DFT results

formula & case & functional & remark & log10 of the net turnover frequency in s⁻¹ at 150 °C, neglecting competing reactions & log10 of the net turnover frequency in s⁻¹ at 250 °C, neglecting competing reactions & log10 of the net turnover frequency in s⁻¹ at 350 °C, neglecting competing reactions \\
\hline
amorphous SiO$_2$ with 4.1×10¹⁴ OH/cm² & reaction W(CO)6 → W(CO)5* + CO at a full inhibitor layer of (dimethylamino)trimethylsilane (bound by SiMe3(NMe2) + H* → SiC3H9* + C2H7N; 2.8 per nm²), less one molecule per cell,, surface cell area 1.45 nm², p = 10 Pa & transition-state theory on rev-vdW-DF2//r2SCAN+rVV10 & not checked against measurements; one patch of a glass that a learned potential made; the slab has a lower form; with estimated vibrations & -15.7 & -12.8 & -10.9 \\